With GGA-PBEsol, we obtain for the band of the O-H stretch of hydrogen-bonded OH bonded to two Hf (the lower in wavenumber of 2 such; one mode per cell) at the reacting site after the step O-H* + Si2Cl6 → O-Si(SiCl3)Cl2* + HCl (SiCl3 = trichlorosilyl) on HfO₂(-111) (monoclinic, hydroxylated, terminal OH 2.3/nm², bridging OH 2.3/nm²) (A_cell = 1.3 nm²) (remark: not checked against measurements; the product may have lower forms) an infrared intensity per cell for polarization perpendicular to the surface of 17 km/mol.
With HISS, we obtain for interstitial Ga near the interface of amorphous SiO2 on amorphous InGaZnO4 (model 2) (2.3 Å into the amorphous SiO2 from interface 2, bonded to 4 O at charge +3, bonded to 1 O at charge +1, Fermi level at the VBM of amorphous InGaZnO4, against α-Ga) (remark: one site in one model; a hybrid's energy for a metal is a doubtful reference; not checked against measurements) a formation energy of the defect with charge q = +1 of -2.59 eV.